Calculations on the (010) surface of monoclinic FeBi2SnO6 (iron bismuth tin oxide) [#14] (t_film = 12.0 Å) with HSE06 yield a theoretical bandgap energy of 2.83 eV.
With r2SCAN-L, we obtain for the (10-11) surface of MgNi6Ga8 [R-3] (11.2 Å film) a workfunction of 4.50 eV.